Calculated properties

compound  symmetry  system  theory  remark  result
CaAg<sub>2</sub>ZnF<sub>8</sub> (calcium silver zinc fluoride)  C2/m  (010) facet, t<sub>film</sub> = 10.3 Å  r²SCAN  -  vacuum work function 7.32 eV
ordered Ga<sub>0.75</sub>Al<sub>0.25</sub>N  I-42m  neutral Al-on-Ga antisite defect (site 1 of 2), 32-atom supercell, elemental reference states  SCAN  doubtful: it includes the strain energy of another functional's geometry  formation enthalpy -2.10 eV
Ba<sub>2</sub>LaTaO<sub>6</sub> (barium lanthanum tantalum oxide)  R-3  Cs-on-Ba substitution, 25% Cs-doped  AM05  -  total magnetic moment per cell 1 Bohr magnetons; highest spin moment of any atom 0.122 Bohr magnetons
CaIn<sub>2</sub>SnTe<sub>4</sub> (calcium indium tin telluride)  P2/m  Mg-on-In substitution (site 2 of 2), 1 of 8 replaced  rev-vdW-DF2  -  DOS within ~0.4 eV of E<sub>F</sub> 0.394 states/eV per atom
Zr6MnSi2  P-62m  -  GGA-PBEsol  -  formation energy -0.53 eV per atom
Ba5Sr4Mg  P4/mmm  (101) surface, 12.9 Å film  HSE  doubtful: it includes the strain energy of another functional's geometry  γ<sub>surf</sub> 0.41 J m-2
LaY<sub>2</sub>In<sub>3</sub>Te<sub>6</sub> (lanthanum yttrium indium telluride)  C2/m  Cl-on-Te substitution (site 2 of 2), 1 of 18 replaced  HSE  -  calculated largest spacing between adjacent energy levels near the Fermi level 0.696 eV; calculated ε(lowest unoccupied) − ε(highest occupied) 0.000 eV
Ti<sub>3</sub>Ir<sub>2</sub>Ge<sub>3</sub> (titanium iridium germanide)  P-62m  Si-on-Ge substitution, 1 of 9 replaced  HSE12s  -  DOS within ~0.4 eV of E<sub>F</sub> 0.477 states/eV per atom
intermetallic Zr<sub>8</sub>GaCo<sub>3</sub>  P422  -  r²SCAN  -  DOS within ~0.4 eV of E<sub>F</sub> 1.201 states/eV per atom; G<sub>H</sub> 19.78 GPa; isotropic Young's modulus in the Voigt–Reuss–Hill (VRH) scheme 56.20 GPa; mixing enthalpy with respect to I4/mcm Zr<sub>2</sub>Co and I4/mcm Zr<sub>2</sub>Ga 42.26 meV/atom; Poisson's ratio (Hill) 0.421; longitudinal wave speed c<sub>L</sub> in a polycrystal 4.488 km/s
ScGeTe<sub>3</sub>  P2<sub>1</sub>/m  two-dimensional (2D) nanosheet, 1-layer  r2SCAN+rVV10  -  vacuum work function 5.46 eV
BiCu<sub>4</sub>Ag<sub>2</sub>AsSe<sub>8</sub>  Amm2  -  GGA-PBEsol  -  mean atomic volume 23.3 Å3/atom
Ba<sub>2</sub>Y<sub>2</sub>O<sub>5</sub> (barium yttrium oxide)  C2/m  -  r²SCAN  -  mean bond length at the Ba site for 7-fold coordination 2.752 Å
double perovskite La<sub>2</sub>MgGeO<sub>6</sub>  -  Au-on-Mg substitution, 1 of 7 replaced  TASK  -  total magnetic moment per cell 0.998 Bohr magnetons; highest spin moment of any atom 0.508 Bohr magnetons
Zr3IrGa5  P31m  Sn substituting for Ga (12-fold site), 1 in 15  rev-vdW-DF2  doubtful: it includes the strain energy of another functional's geometry  energy of substitution 1.24 eV
chalcopyrite MgSiAs2  I-42d  Au substituting for Mg, 1 in 16  GGA-PBEsol  -  energy of substitution 1.65 eV
intermetallic SrGa<sub>5</sub>  P6/mmm  (11-20) facet, t<sub>film</sub> = 9.1 Å  r²SCAN  -  γ<sub>surf</sub> 0.64 J m-2